* amorphous Ga-Zn mixed oxide with a molar Ga-to-Zn ratio of 1:1, O atom (bonded to 4 Zn; 3.63 Å from the defect) at interstitial H (charge -1; as a hydroxyl; nearest metals Zn at 2.5 Å, Zn at 2.6 Å, Zn at 3.0 Å, Ga at 3.0 Å and Zn at 3.2 Å): r2SCAN meta-GGA (remark: not checked against measurements; a learned potential made the glass; metals trap two of the electrons; without the cell's charged background, about 0.2 eV higher per unit of positive charge; with the core hole its sign may differ) O 1s binding energy shift in the initial-state approximation, relative to the O mean in the pristine film -0.62 eV, O 1s binding energy shift in the initial-state approximation, relative to the same atom without the defect -0.13 eV
* amorphous In-Ga mixed oxide with a molar In-to-Ga ratio of 2:1, O atom (bonded to 2 In and 1 Ga; 3.13 Å from the defect) at interstitial H (charge -1; as a hydroxyl; nearest metals In at 2.6 Å, In at 2.6 Å, In at 2.6 Å, Ga at 2.8 Å and In at 2.9 Å): r2SCAN meta-GGA (remark: not checked against measurements; a learned potential made the glass; it may ionize in a larger cell; metals trap two of the electrons, and in HSE06 such forms are almost never as stable as charge +1; without the cell's charged background, about 0.2 eV higher per unit of positive charge; with the core hole its sign may differ) O 1s binding energy shift in the initial-state approximation, relative to the O mean in the pristine film -0.26 eV, O 1s binding energy shift in the initial-state approximation, relative to the same atom without the defect -0.30 eV
* non-crystalline In–Ga–Zn oxide with [In]:[Ga]:[Zn] = 2:1:1, O atom (bonded to 2 In, 1 Ga and 1 Zn; 3.25 Å from the defect) at an O vacancy with one H 3.4 Å away (charge -1; as H on metal; the missing O was bonded to 3 In and 1 Zn; the metals nearest to the vacant site are Ga at 1.6 Å, In at 1.7 Å, In at 2.4 Å, Zn at 3.0 Å and In at 3.6 Å): r2SCAN meta-GGA (remark: not checked against measurements; a learned potential made the glass; metals trap two of the electrons, and in HSE06 such forms are almost never as stable as charge +1; without the cell's charged background, about 0.2 eV higher per unit of positive charge; with the core hole its sign may differ) O 1s binding energy shift in the initial-state approximation, relative to the O mean in the pristine film -0.05 eV, O 1s binding energy shift in the initial-state approximation, relative to the same atom without the defect -0.15 eV
* non-crystalline In–Ga–Zn oxide with [In]:[Ga]:[Zn] = 3:2:1, O atom (bonded to 3 In and 1 Zn; 3.93 Å from the defect) at an O vacancy with one H 2.0 Å away (charge -1; as H on metal; the missing O was bonded to 3 In and 1 Ga; the metals nearest to the vacant site are Ga at 1.8 Å, In at 1.8 Å, In at 2.2 Å, In at 2.4 Å and Ga at 3.8 Å): r2SCAN meta-GGA (remark: not checked against measurements; a learned potential made the glass; it may ionize in a larger cell; metals trap two of the electrons, and in HSE06 such forms are almost never as stable as charge +1; without the cell's charged background, about 0.2 eV higher per unit of positive charge; with the core hole its sign may differ) O 1s binding energy shift in the initial-state approximation, relative to the O mean in the pristine film 0.08 eV, O 1s binding energy shift in the initial-state approximation, relative to the same atom without the defect 0.06 eV
* non-crystalline In–Ga–Zn oxide with [In]:[Ga]:[Zn] = 2:3:1, O atom (bonded to 2 Ga and 1 Zn; 2.74 Å from the defect) at an O vacancy holding one H (charge +1; as H on metal; the missing O was bonded to 2 Ga and 1 Zn; nearest metals Ga at 1.7 Å, Zn at 2.2 Å, Ga at 2.2 Å, Zn at 2.8 Å and Ga at 3.2 Å): r2SCAN meta-GGA (remark: not checked against measurements; a learned potential made the glass; includes a lasting rearrangement of the glass; without the cell's charged background, about 0.2 eV higher per unit of positive charge; with the core hole its sign may differ) O 1s binding energy shift in the initial-state approximation, relative to the O mean in the pristine film 0.15 eV, O 1s binding energy shift in the initial-state approximation, relative to the same atom without the defect 0.29 eV
* amorphous In-Ga mixed oxide with a molar In-to-Ga ratio of 1:2, O atom (bonded to 1 In and 2 Ga; 3.19 Å from the defect) at an O vacancy holding one H (charge -1; as H on metal; the missing O was bonded to 2 Ga; nearest metals Ga at 1.4 Å, Ga at 1.7 Å, Ga at 2.6 Å, In at 2.9 Å and In at 3.5 Å): r2SCAN meta-GGA (remark: not checked against measurements; a learned potential made the glass; metals trap two of the electrons, and in HSE06 such forms are almost never as stable as charge +1; without the cell's charged background, about 0.2 eV higher per unit of positive charge; with the core hole its sign may differ) O 1s binding energy shift in the initial-state approximation, relative to the O mean in the pristine film 0.49 eV, O 1s binding energy shift in the initial-state approximation, relative to the same atom without the defect 0.02 eV
* amorphous Ga-Zn mixed oxide with a molar Ga-to-Zn ratio of 1:2, O atom (bonded to 2 Ga and 1 Zn; 3.63 Å from the defect) at interstitial H (charge -1; as a hydroxyl; nearest metals Zn at 2.3 Å, Zn at 2.4 Å, Zn at 2.4 Å, Zn at 2.7 Å and Ga at 2.9 Å): r2SCAN meta-GGA (remark: not checked against measurements; a learned potential made the glass; it may ionize in a larger cell; metals trap two of the electrons, and in HSE06 such forms are almost never as stable as charge +1; includes a lasting rearrangement of the glass; without the cell's charged background, about 0.2 eV higher per unit of positive charge; with the core hole its sign may differ) O 1s binding energy shift in the initial-state approximation, relative to the O mean in the pristine film 0.29 eV, O 1s binding energy shift in the initial-state approximation, relative to the same atom without the defect 0.24 eV
* amorphous Ga-Zn mixed oxide with a molar Ga-to-Zn ratio of 2:1, O atom (bonded to 3 Ga; 3.73 Å from the defect) at an O vacancy holding one H (charge +1; as H on metal; the missing O was bonded to 2 Ga and 1 Zn; nearest metals Zn at 1.7 Å, Ga at 1.8 Å, Ga at 3.1 Å, Ga at 3.3 Å and Ga at 3.3 Å): r2SCAN meta-GGA (remark: not checked against measurements; a learned potential made the glass; without the cell's charged background, about 0.2 eV higher per unit of positive charge; with the core hole its sign may differ) O 1s binding energy shift in the initial-state approximation, relative to the O mean in the pristine film -0.02 eV, O 1s binding energy shift in the initial-state approximation, relative to the same atom without the defect -0.09 eV
* amorphous In-Zn mixed oxide with a molar In-to-Zn ratio of 1:5, O atom (bonded to 2 In and 2 Zn; 2.97 Å from the defect) at an O vacancy holding two H (charge 0; as two H on metals; the missing O was bonded to 4 Zn; nearest metals Zn at 1.7 Å, Zn at 2.0 Å, Zn at 2.1 Å, Zn at 2.6 Å and In at 3.1 Å): r2SCAN meta-GGA (remark: not checked against measurements; a learned potential made the glass; with the core hole its sign may differ) O 1s binding energy shift in the initial-state approximation, relative to the O mean in the pristine film -0.06 eV, O 1s binding energy shift in the initial-state approximation, relative to the same atom without the defect -0.02 eV
* amorphous In-Zn mixed oxide with a molar In-to-Zn ratio of 2:1, O atom (bonded to 3 In and 1 Zn; 2.61 Å from the defect) at interstitial H (charge -1; as H on metal; nearest metals In at 1.9 Å, In at 1.9 Å, In at 2.5 Å, In at 3.1 Å and In at 3.4 Å): r2SCAN meta-GGA (remark: not checked against measurements; a learned potential made the glass; the structure isn't a minimum in HSE06; usually not the lowest form at this charge; includes a lasting rearrangement of the glass; without the cell's charged background, about 0.2 eV higher per unit of positive charge; with the core hole its sign may differ) O 1s binding energy shift in the initial-state approximation, relative to the O mean in the pristine film -0.11 eV, O 1s binding energy shift in the initial-state approximation, relative to the same atom without the defect 0.18 eV
* non-crystalline In–Ga–Zn oxide with [In]:[Ga]:[Zn] = 1:2:1, O atom (bonded to 1 In and 2 Ga; 3.25 Å from the defect) at an O vacancy holding two H (charge +2; as one H on metal and a hydroxyl; the missing O was bonded to 2 Ga and 1 Zn; nearest metals Ga at 1.7 Å, Zn at 2.1 Å, Ga at 2.9 Å, Ga at 3.1 Å and Zn at 3.3 Å): r2SCAN meta-GGA (remark: not checked against measurements; a learned potential made the glass; includes a lasting rearrangement of the glass; without the cell's charged background, about 0.2 eV higher per unit of positive charge; with the core hole its sign may differ) O 1s binding energy shift in the initial-state approximation, relative to the O mean in the pristine film 0.08 eV, O 1s binding energy shift in the initial-state approximation, relative to the same atom without the defect 0.16 eV
* non-crystalline In–Ga–Zn oxide with [In]:[Ga]:[Zn] = 4:2:3, O atom (bonded to 3 In; 2.94 Å from the defect) at an O vacancy holding one H (charge -1; as H on metal; the missing O was bonded to 2 In and 1 Ga; nearest metals In at 1.8 Å, In at 1.8 Å, Ga at 2.1 Å, In at 3.1 Å and Ga at 3.2 Å): r2SCAN meta-GGA (remark: not checked against measurements; a learned potential made the glass; it may ionize in a larger cell; metals trap two of the electrons, and in HSE06 such forms are almost never as stable as charge +1; without the cell's charged background, about 0.2 eV higher per unit of positive charge; with the core hole its sign may differ) O 1s binding energy shift in the initial-state approximation, relative to the O mean in the pristine film -0.32 eV, O 1s binding energy shift in the initial-state approximation, relative to the same atom without the defect 0.05 eV
* amorphous In-Ga oxide (In:Ga = 3:1), O atom (bonded to 3 In; 2.20 Å from the defect) at an O vacancy (charge +2; the missing O was bonded to 3 In and 1 Ga; nearest metals In at 2.2 Å, Ga at 2.2 Å, In at 2.3 Å, In at 2.5 Å and In at 3.3 Å): r2SCAN meta-GGA (remark: not checked against measurements; a learned potential made the glass; the structure isn't a minimum in HSE06; without the cell's charged background, about 0.2 eV higher per unit of positive charge; with the core hole its sign may differ) O 1s binding energy shift in the initial-state approximation, relative to the O mean in the pristine film 0.17 eV, O 1s binding energy shift in the initial-state approximation, relative to the same atom without the defect 0.62 eV
* amorphous In-Zn mixed oxide with a molar In-to-Zn ratio of 1:3, O atom (bonded to 1 In and 4 Zn; 3.95 Å from the defect) at an O vacancy holding one H (charge -1; as H on metal; the missing O was bonded to 1 In and 3 Zn; nearest metals In at 1.5 Å, Zn at 1.8 Å, Zn at 1.9 Å, Zn at 2.2 Å and In at 3.3 Å): r2SCAN meta-GGA (remark: not checked against measurements; a learned potential made the glass; it may ionize in a larger cell; metals trap two of the electrons, and in HSE06 such forms are almost never as stable as charge +1; without the cell's charged background, about 0.2 eV higher per unit of positive charge; with the core hole its sign may differ) O 1s binding energy shift in the initial-state approximation, relative to the O mean in the pristine film -0.17 eV, O 1s binding energy shift in the initial-state approximation, relative to the same atom without the defect -0.10 eV
* glassy Ga2O3, O atom (bonded to 3 Ga; 3.09 Å from the defect) (the lower in shift of 2 such) at interstitial H (charge -1; as a hydroxyl; nearest metals Ga at 2.4 Å, Ga at 2.5 Å, Ga at 2.7 Å, Ga at 2.9 Å and Ga at 3.2 Å): r2SCAN meta-GGA (remark: not checked against measurements; a learned potential made the glass; metals trap two of the electrons; includes a lasting rearrangement of the glass; without the cell's charged background, about 0.2 eV higher per unit of positive charge; with the core hole its sign may differ) O 1s binding energy shift in the initial-state approximation, relative to the O mean in the pristine film -0.63 eV, O 1s binding energy shift in the initial-state approximation, relative to the same atom without the defect -0.24 eV
* non-crystalline In–Ga–Zn oxide with [In]:[Ga]:[Zn] = 1:3:2, O atom (bonded to 2 In, 1 Ga and 1 Zn; 3.42 Å from the defect) at an O vacancy with one H 3.8 Å away (charge -1; as H on metal; the missing O was bonded to 3 Ga; the metals nearest to the vacant site are Ga at 1.4 Å, In at 2.1 Å, Zn at 2.4 Å, Ga at 3.3 Å and Ga at 3.4 Å): r2SCAN meta-GGA (remark: not checked against measurements; a learned potential made the glass; metals trap two of the electrons, and in HSE06 such forms are almost never as stable as charge +1; without the cell's charged background, about 0.2 eV higher per unit of positive charge; with the core hole its sign may differ) O 1s binding energy shift in the initial-state approximation, relative to the O mean in the pristine film 0.24 eV, O 1s binding energy shift in the initial-state approximation, relative to the same atom without the defect -0.14 eV
* amorphous Ga-Zn mixed oxide with a molar Ga-to-Zn ratio of 1:5, O atom (bonded to 3 Zn; 2.94 Å from the defect) at an O vacancy holding one H (charge -1; as H on metal; the missing O was bonded to 1 Ga and 2 Zn; nearest metals Ga at 1.5 Å, Zn at 1.5 Å, Zn at 1.9 Å, Zn at 3.1 Å and Zn at 3.2 Å): r2SCAN meta-GGA (remark: not checked against measurements; a learned potential made the glass; it may ionize in a larger cell; metals trap two of the electrons, and in HSE06 such forms are almost never as stable as charge +1; without the cell's charged background, about 0.2 eV higher per unit of positive charge; with the core hole its sign may differ) O 1s binding energy shift in the initial-state approximation, relative to the O mean in the pristine film -1.07 eV, O 1s binding energy shift in the initial-state approximation, relative to the same atom without the defect -0.21 eV
* amorphous In-Zn mixed oxide with a molar In-to-Zn ratio of 5:1, O atom (bonded to 3 In; 2.16 Å from the defect) at interstitial H (charge -1; as a hydroxyl; nearest metals In at 2.4 Å, Zn at 2.5 Å, In at 2.7 Å, In at 2.9 Å and In at 2.9 Å): r2SCAN meta-GGA (remark: not checked against measurements; a learned potential made the glass; it may ionize in a larger cell; metals trap two of the electrons, and in HSE06 such forms are almost never as stable as charge +1; without the cell's charged background, about 0.2 eV higher per unit of positive charge; with the core hole its sign may differ) O 1s binding energy shift in the initial-state approximation, relative to the O mean in the pristine film 0.16 eV, O 1s binding energy shift in the initial-state approximation, relative to the same atom without the defect 0.29 eV
* non-crystalline In–Ga–Zn oxide with [In]:[Ga]:[Zn] = 4:1:1, O atom (bonded to 3 In; 3.18 Å from the defect) at interstitial H (charge -1; as H on metal; nearest metals Zn at 1.7 Å, In at 1.8 Å, Ga at 2.8 Å, In at 3.3 Å and In at 3.4 Å): r2SCAN meta-GGA (remark: not checked against measurements; a learned potential made the glass; usually not the lowest form at this charge; without the cell's charged background, about 0.2 eV higher per unit of positive charge; with the core hole its sign may differ) O 1s binding energy shift in the initial-state approximation, relative to the O mean in the pristine film -0.27 eV, O 1s binding energy shift in the initial-state approximation, relative to the same atom without the defect -0.01 eV
* amorphous In-Ga-Zn oxide (In:Ga:Zn = 1:4:1), O atom (bonded to 1 In, 2 Ga and 1 Zn; 3.35 Å from the defect) at an O vacancy (charge 0; the missing O was bonded to 2 Ga and 1 Zn; nearest metals Ga at 1.6 Å, Zn at 1.7 Å, Ga at 2.2 Å, Ga at 2.6 Å and In at 3.3 Å): r2SCAN meta-GGA (remark: not checked against measurements; a learned potential made the glass; with the core hole its sign may differ) O 1s binding energy shift in the initial-state approximation, relative to the O mean in the pristine film 0.04 eV, O 1s binding energy shift in the initial-state approximation, relative to the same atom without the defect -0.06 eV
* glassy InGaZnO4, O atom (bonded to 1 In and 1 Ga; to 2 In and 1 Ga without the defect; 1.67 Å from the defect) at interstitial H (charge +1; as a hydroxyl; nearest metals Ga at 2.5 Å, Ga at 2.5 Å, In at 2.8 Å, In at 2.8 Å and Ga at 3.2 Å): r2SCAN meta-GGA (remark: not checked against measurements; a learned potential made the glass; includes a lasting rearrangement of the glass; without the cell's charged background, about 0.2 eV higher per unit of positive charge; with the core hole its sign may differ) O 1s binding energy shift in the initial-state approximation, relative to the O mean in the pristine film -0.13 eV, O 1s binding energy shift in the initial-state approximation, relative to the same atom without the defect 0.37 eV
* amorphous In-Ga mixed oxide with a molar In-to-Ga ratio of 1:1, O atom (bonded to 2 In and 2 Ga; to 2 In and 1 Ga without the defect; 3.67 Å from the defect) at interstitial H (charge -1; as H on metal; nearest metals In at 1.8 Å, In at 2.2 Å, In at 2.5 Å, Ga at 3.0 Å and Ga at 3.2 Å): r2SCAN meta-GGA (remark: not checked against measurements; a learned potential made the glass; usually not the lowest form at this charge; without the cell's charged background, about 0.2 eV higher per unit of positive charge; with the core hole its sign may differ) O 1s binding energy shift in the initial-state approximation, relative to the O mean in the pristine film -0.26 eV, O 1s binding energy shift in the initial-state approximation, relative to the same atom without the defect 0.06 eV
* non-crystalline In–Ga–Zn oxide with [In]:[Ga]:[Zn] = 10:1:1, O atom (bonded to 3 In and 1 Ga; 3.45 Å from the defect) at an O vacancy with one H 2.1 Å away (charge -1; as H on metal; the missing O was bonded to 3 In and 1 Zn; the metals nearest to the vacant site are In at 1.6 Å, In at 1.8 Å, Zn at 2.4 Å, In at 2.8 Å and In at 3.5 Å): r2SCAN meta-GGA (remark: not checked against measurements; a learned potential made the glass; it may ionize in a larger cell; metals trap two of the electrons, and in HSE06 such forms are almost never as stable as charge +1; without the cell's charged background, about 0.2 eV higher per unit of positive charge; with the core hole its sign may differ) O 1s binding energy shift in the initial-state approximation, relative to the O mean in the pristine film 0.15 eV, O 1s binding energy shift in the initial-state approximation, relative to the same atom without the defect -0.16 eV
* non-crystalline In–Ga–Zn oxide with [In]:[Ga]:[Zn] = 1:3:6, O atom (bonded to 1 In, 1 Ga and 1 Zn; 2.32 Å from the defect) at interstitial H (charge -1; as H on metal; nearest metals Zn at 1.7 Å, Zn at 1.7 Å, Ga at 2.9 Å, Zn at 3.1 Å and Ga at 3.4 Å): r2SCAN meta-GGA (remark: not checked against measurements; a learned potential made the glass; usually not the lowest form at this charge; without the cell's charged background, about 0.2 eV higher per unit of positive charge; with the core hole its sign may differ) O 1s binding energy shift in the initial-state approximation, relative to the O mean in the pristine film -0.52 eV, O 1s binding energy shift in the initial-state approximation, relative to the same atom without the defect -0.15 eV
* amorphous In-Zn mixed oxide with a molar In-to-Zn ratio of 1:2, O atom (bonded to 2 In and 2 Zn; 2.53 Å from the defect) at interstitial H (charge +1; as a hydroxyl; nearest metals Zn at 2.3 Å, In at 2.5 Å, In at 2.6 Å, In at 2.8 Å and In at 2.9 Å): r2SCAN meta-GGA (remark: not checked against measurements; a learned potential made the glass; without the cell's charged background, about 0.2 eV higher per unit of positive charge; with the core hole its sign may differ) O 1s binding energy shift in the initial-state approximation, relative to the O mean in the pristine film 0.10 eV, O 1s binding energy shift in the initial-state approximation, relative to the same atom without the defect 0.15 eV
* amorphous In-Ga oxide (In:Ga = 1:5), O atom (bonded to 3 Ga; 2.96 Å from the defect) at an O vacancy with one H 4.1 Å away (charge +1; as H on metal; the missing O was bonded to 3 Ga; the metals nearest to the vacant site are Ga at 2.2 Å, Ga at 2.6 Å, Ga at 2.9 Å, Ga at 3.1 Å and Ga at 3.1 Å): r2SCAN meta-GGA (remark: not checked against measurements; a learned potential made the glass; without the cell's charged background, about 0.2 eV higher per unit of positive charge; with the core hole its sign may differ) O 1s binding energy shift in the initial-state approximation, relative to the O mean in the pristine film 0.26 eV, O 1s binding energy shift in the initial-state approximation, relative to the same atom without the defect 0.15 eV
* amorphous In-Ga-Zn oxide (In:Ga:Zn = 2:1:2), O atom (bonded to 2 In and 2 Ga; 2.90 Å from the defect) at an O vacancy holding two H (charge +2; as one H on metal and a hydroxyl; the missing O was bonded to 2 In and 1 Zn; nearest metals In at 1.8 Å, Zn at 2.5 Å, Zn at 2.7 Å, In at 2.8 Å and Zn at 3.2 Å): r2SCAN meta-GGA (remark: not checked against measurements; a learned potential made the glass; the structure isn't a minimum in HSE06; includes a lasting rearrangement of the glass; without the cell's charged background, about 0.2 eV higher per unit of positive charge; with the core hole its sign may differ) O 1s binding energy shift in the initial-state approximation, relative to the O mean in the pristine film 0.69 eV, O 1s binding energy shift in the initial-state approximation, relative to the same atom without the defect -0.10 eV
* non-crystalline In–Ga–Zn oxide with [In]:[Ga]:[Zn] = 1:1:2, O atom (bonded to 1 Ga and 3 Zn; 3.26 Å from the defect) at an O vacancy (charge +2; the missing O was bonded to 4 Zn; nearest metals Zn at 2.2 Å, Zn at 2.5 Å, Zn at 2.6 Å, Ga at 3.3 Å and Ga at 3.6 Å): r2SCAN meta-GGA (remark: not checked against measurements; a learned potential made the glass; without the cell's charged background, about 0.2 eV higher per unit of positive charge; with the core hole its sign may differ) O 1s binding energy shift in the initial-state approximation, relative to the O mean in the pristine film 0.48 eV, O 1s binding energy shift in the initial-state approximation, relative to the same atom without the defect 0.21 eV
* amorphous Ga-Zn mixed oxide with a molar Ga-to-Zn ratio of 5:1, O atom (bonded to 3 Ga; 2.52 Å from the defect) at an O vacancy with two H 2.7 and 4.2 Å away (charge +2; as one H on metal and a hydroxyl; the missing O was bonded to 3 Ga; the metals nearest to the vacant site are Ga at 2.0 Å, Ga at 2.1 Å, Ga at 2.4 Å, Ga at 2.8 Å and Ga at 3.4 Å): r2SCAN meta-GGA (remark: not checked against measurements; a learned potential made the glass; without the cell's charged background, about 0.2 eV higher per unit of positive charge; with the core hole its sign may differ) O 1s binding energy shift in the initial-state approximation, relative to the O mean in the pristine film -0.17 eV, O 1s binding energy shift in the initial-state approximation, relative to the same atom without the defect 0.34 eV